First-principles data

monoclinic B13Li3N14 (space group Pm) by r2SCANh -> volume 9.1 Å³/atom
hexagonal N2STi2 (space group P63/mmc) by r2SCAN -> volume 12.0 Å³/atom
trigonal Ca5I2Se4 (space group P-3m1) by r2SCAN+rVV10 -> volume 29.4 Å³/atom
monoclinic As2I3S3Sb (space group P21) by r2SCAN+D4 -> volume 31.6 Å³/atom
tetragonal Cs2F6ScV (space group I4/mmm) by r2SCAN+U -> volume 18.9 Å³/atom
cubic LiSr (space group Pm-3m) by r2SCAN -> volume 39.1 Å³/atom
triclinic Co5F14 (space group P-1) by r2SCAN+U -> volume 12.0 Å³/atom
ScMgPd2 (space group Fm-3m) by r2SCAN -> volume 16.9 Å³/atom